Calculated properties

Zr₄Zn₂O (3 3 1) (Fd3̄m)
functional: DFT-r2SCAN
surface energy σ: 1.90 J/m^2

Ga16Ge8SeS7 (I-4), (213) surface
functional: DFT-r2SCAN
surface energy σ: 0.78 J/m^2

GdV₂O₄ (2 0 1̄) (Fddd)
functional: r²SCAN+U+rVV10
remark: may be polar
surface energy σ: 1.78 J/m^2

Cu₁₅AgAl₄ (1 1 3) (P4/mmm)
functional: DFT-r2SCAN
surface energy σ: 1.60 J/m^2

NaNbN₂ (101̄4) (R3̄m)
functional: DFT-r2SCAN
surface energy σ: 0.74 J/m^2

CuHg₂GaSe₄ (1 1 0) (I4̄)
functional: r²SCAN+rVV10
surface energy σ: 0.48 J/m^2

AlB2-type TaB2 (P6/mmm), (10-11) surface
functional: DFT (LDA)
surface energy σ: 2.02 J/m^2

Ca₂ZnP₂ (0 0 1) (Cmc2₁)
functional: r²SCAN+rVV10
surface energy σ: 1.01 J/m^2

Ta₄W (1 0 0) (I4/m)
functional: DFT-r2SCAN
surface energy σ: 2.92 J/m^2

HfZrCoAs (1 1 1) (P2₁/m)
functional: DFT-r2SCAN
surface energy σ: 1.58 J/m^2

Sc₃Te (1 1 2) (Cmcm)
functional: DFT-r2SCAN
surface energy σ: 0.97 J/m^2

ScSbTe₃ (0001) (R3m)
functional: r²SCAN+rVV10
surface energy σ: 0.25 J/m^2